## CrFe4Pt [F-43m]
r2SCAN meta-GGA results
interband part of Im ε(ω) at a photon energy of 3 eV: 19
interband part of Im ε(ω) at a photon energy of 5 eV: 7.7

## Sc6As2P3Se [C2/m]
r2SCAN meta-GGA results
bulk elastic modulus: 97 GPa

## Rh2TbB2C [I4/mmm, no. 139]
r2SCAN meta-GGA results
plasma frequency ωp: 4.65 eV
vF,rms: 5.41 ×10⁵ m/s
figure of merit ρ0λ: 13.6 ×10⁻¹⁶ Ω m²
smallest principal plasma frequency: 4.34 eV
max. plasma freq.: 4.80 eV
resistivity–mean free path product along the best axis: 12.9 ×10⁻¹⁶ Ω m²

## GaIrY [Pnma, no. 62]
r2SCAN meta-GGA results
mean Bader basin volume V_Bader of Y: 14.9 Å^3
mean Bader basin volume V_Bader of Ir: 26.3 Å^3
mean Bader basin volume V_Bader of Ga: 15.7 Å^3